When orthorhombic PdRbCsF₄ (Pmmm, #47) is calculated with DFT (r2SCAN), the electron effective mass along b is 3.0 mₑ and the effective electron mass in the c direction is 4.7 mₑ.
We ran r2SCAN+rVV10 on tetragonal ZrTl₂I₅Cl (I4mm, #107) and found that its mn* parallel to the (001) plane is 0.79 mₑ and its effective electron mass in the c direction is 4.9 mₑ.
When Ba6N3IBr2 (P-3m1) is calculated with r2SCAN+rVV10, the mn* parallel to the (001) plane is 0.53 mₑ and the effective electron mass in the c direction is 0.83 mₑ.
We ran r2SCAN+rVV10 on monoclinic FeRbSeS (C2/m, #12) and found that its electron effective mass along b is 3.3 mₑ, its effective electron mass in the c direction is 18 mₑ and its effective electron mass along a* is 29 mₑ.
When Li2B10H10 (P6422) is calculated with DFT (r2SCAN), the mn* parallel to the (001) plane is 2.9 mₑ and the effective electron mass in the c direction is 3.8 mₑ.
We ran DFT (r2SCAN) on rhombohedral CaSrNF (R3m, #160) and found that its mn* parallel to the (001) plane is 0.38 mₑ and its effective electron mass in the c direction is 0.50 mₑ.
When C9H14Br2N4 (P21/m) is calculated with r2SCAN+rVV10, the electron effective mass at 2° from the normal to the bc plane is 3.1 mₑ, the electron effective mass along b is 5.9 mₑ and the electron effective mass at 2° from the c axis is 15 mₑ.
We ran r2SCAN+U on LiSrLa3FeO8 (Amm2) and found that its electron effective mass along b is 33 mₑ and its me* along a is 36 mₑ.
When triclinic C₁₀H₁₄Br₂ClN (P1̄, #2) is calculated with r2SCAN+rVV10, the me* along a is 1.7 mₑ and the effective electron mass along b* is 21 mₑ.
We ran DFT (r2SCAN) on Cs2PdPt3O6 (R-3m) and found that its mn* parallel to the (001) plane is 2.2 mₑ and its effective electron mass in the c direction is 12 mₑ.
When triclinic PbAsF₇ (P1̄, #2) is calculated with r2SCAN+rVV10, the me* at 6° from b is 0.66 mₑ, the electron effective mass at 8° from the a axis is 1.3 mₑ and the effective mass of electrons at an angle of 3° to the normal of the ab plane is 2.3 mₑ.
We ran r2SCAN+rVV10 on triclinic C₁₃HF₉N₂ (P1̄, #2) and found that its me* along a is 12 mₑ.
We ran r2SCAN+U+rVV10 on Na2MnNpCl8 (P2/m) and found that its electron effective mass along b is 12 mₑ and its conduction-band effective mass along the [101] axis is 23 mₑ.
We ran DFT (r2SCAN) on trigonal Rb₃LuP₂O₈ (P3̄m1, #164) and found that its mn* parallel to the (001) plane is 0.45 mₑ and its effective electron mass in the c direction is 0.48 mₑ.
We ran DFT (r2SCAN) on rhombohedral Al₂YbAs₂O₇ (R32, #155) and found that its mn* parallel to the (001) plane is 1.0 mₑ and its effective electron mass in the c direction is 26 mₑ.
When trigonal Nb₂MnSr₃O₉ (P3̄m1, #164) is calculated with r2SCAN+U, the mn* parallel to the (001) plane is 0.96 mₑ and the effective electron mass in the c direction is 1.8 mₑ.
When SrCrO4 (P21/c) is calculated with DFT (r2SCAN), the effective electron mass in the c direction is 7.4 mₑ, the electron effective mass along b is 9.5 mₑ and the effective electron mass along a* is 14 mₑ.
We ran r2SCAN+U+rVV10 on trigonal NiMnO₂H₂Cl₂ (P3m1, #156) and found that its mn* parallel to the (001) plane is 3.2 mₑ.
When triclinic AcNaP₂S₆ (P1̄, #2) is calculated with DFT (r2SCAN), the me* (14° from [011̄]) is 0.70 mₑ, the me* (20° from [11̄0]) is 1.4 mₑ and the me* (15° from [111]) is 1.6 mₑ.
We ran DFT (r2SCAN) on rhombohedral PuPb₂CsO₆ (R3, #146) and found that its mn* parallel to the (001) plane is 12 mₑ.
When orthorhombic IrLaSe₃ (Pnma, #62) is calculated with DFT (r2SCAN), the electron effective mass along b is 0.41 mₑ, the me* along a is 0.84 mₑ and the effective electron mass in the c direction is 1.3 mₑ.
When rhombohedral FrKCl₂O₈ (R3̄m, #166) is calculated with DFT (r2SCAN), the mn* parallel to the (001) plane is 0.54 mₑ and the effective electron mass in the c direction is 0.52 mₑ.
We ran DFT (r2SCAN) on RbNpNbO6 (Imma) and found that its me* along a is 1.9 mₑ, its effective electron mass in the c direction is 2.1 mₑ and its electron effective mass along b is 2.4 mₑ.
We ran r2SCAN+rVV10 on Cs2PrNdS4 (P2/m) and found that its effective mass of electrons at an angle of 2° to the normal of the ab plane is 0.62 mₑ and its effective electron mass m*e (⊥ to that direction) is 0.47 mₑ.
When triclinic C₁₆H₃₂N₆NiO₁₄ (P1̄, #2) is calculated with r2SCAN+rVV10, the electron effective mass at 6° from the normal to the bc plane is 5.2 mₑ and the me* (12° from [011]) is 20 mₑ.
We ran DFT (r2SCAN) on CuSnSbO6 (P42nm) and found that its mn* parallel to the (001) plane is 5.1 mₑ and its effective electron mass in the c direction is 8.9 mₑ.
When Ni2ScSbO6 (R3) is calculated with r2SCAN+U, the mn* parallel to the (001) plane is 0.48 mₑ and the effective electron mass in the c direction is 0.53 mₑ.
We ran r2SCAN+U on NaAlCrF6 (Imma) and found that its me* along a is 2.2 mₑ, its effective electron mass in the c direction is 3.7 mₑ and its electron effective mass along b is 6.0 mₑ.
When monoclinic Y₃LuO₆ (C2, #5) is calculated with DFT (r2SCAN), the effective electron mass in the c direction is 0.54 mₑ, the electron effective mass along b is 0.54 mₑ and the effective electron mass along a* is 0.55 mₑ.
When tetragonal VFr₂Cl₅ (P4/mmm, #123) is calculated with r2SCAN+U+rVV10, the mn* parallel to the (001) plane is 26 mₑ and the effective electron mass in the c direction is 32 mₑ.
When hexagonal VFrCl₃ (P6₃/mmc, #194) is calculated with r2SCAN+U+rVV10, the mn* parallel to the (001) plane is 6.3 mₑ and the effective electron mass in the c direction is 3.6 mₑ.
When matlockite-type CaIF is calculated with r2SCAN+rVV10, the mn* parallel to the (001) plane is 1.2 mₑ and the effective electron mass in the c direction is 1.1 mₑ.